{"compound": "OH-terminated α-cristobalite SiO₂(101), 4.9 single SiOH/nm²", "system": "reaction O-H* + SbCl3 → O-SbCl2* + HCl (first ligand exchange), 1.63 nm² slab cell", "method": "rev-vdW-DF2//r²SCAN+rVV10", "remark": "r2SCAN+rVV10 missed its lab check on barriers", "Ea, largest rise from a local minimum to a saddle point [eV]": 0.56, "energy of the transition state above the separated reactants [eV]": -0.03, "reverse activation barrier with an intermediate as starting state [eV]": 0.08, "Ea,overall incl. desorption (largest energy increase from any state to a later one) [eV]": 0.87}
{"compound": "H/Ge(100)-(2×1) with H-Ge-Ge-H dimers", "system": "etch step (*Ge)2(*GeH)Ge• + HCl(g) → (*Ge)2(*GeH)GeCl + H(g) (the dangling bond taking Cl from HCl), periodic slab with a lateral area of 1.28 nm²", "method": "HSE06-D3(BJ)//r²SCAN+rVV10 with a ωB97M-V cluster correction", "remark": "r2SCAN+rVV10 missed its lab check on barriers; semilocal DFT tends to lower or remove radicals' barriers", "E_act (adsorbed reactants → TS) [eV]": 1.30, "ΔETS vs. isolated reactants [eV]": 1.09, "backward activation energy Ea,b (adsorbed products as reference) [eV]": 0.22, "effective activation energy Ea,eff (largest rise from any state to any subsequent state, desorption included) [eV]": 1.30}